First-principles data

Na$_5$BiS$_4$ [Immm]; r2SCAN+rVV10; density 3.11 g/cm³; energy above competing phases 59 meV/atom; cohesive energy 3.12 eV/atom
NaLi8NSe3 [Pm-3m]; HSE06; theoretical band gap 3.18 eV